Computed values

RuPtO4 in Cmmm, No. 65; DFT-HSE06; magnetic moment 0.3 μB per atom
MgCd2S2Se in I-4m2, No. 119, ε_biax = +2.4% in the (001) plane; DFT-PBEsol (remark: without LO-TO splitting); highest optical phonon frequency at Γ 335 cm^-1
NaAgS in P-6m2, No. 187; DFT-PBEsol; bulk modulus 43 GPa
Sc2TiRuAl2 in I4mm; DFT-PBEsol; density of electronic states g(E) within roughly 0.4 eV on either side of the Fermi level 0.527 states/eV per atom; Voigt–Reuss–Hill shear modulus 62.77 GPa; E_VRH 159.1 GPa; highest phonon frequency at q = 0 for the cell used in the calculation 357.9 cm^-1; mixing enthalpy with respect to P4/mmm Sc3RuAl2 and P4/mmm Ti3RuAl2 8.641 meV/atom; Poisson's ratio (Voigt–Reuss–Hill average) 0.267
Ti2NbSi2 in P4/mbm, No. 127, +1.5% [110] uniaxial strain; DFT-r2SCAN; average lateral strain -0.412 %
Li2MnSnSe4 in I-4, No. 82, ε_biax = +3% in the (001) plane, all other strains zero; DFT-HSE06; magnetic moment 0.0 μB per atom
Zn2SbBr in I-42d; optPBE-vdW; average volume per atom 30 Å³/atom
Mg2Cd4TeSSe4 in C2/m; DFT-PBEsol; average volume per atom 22 Å³/atom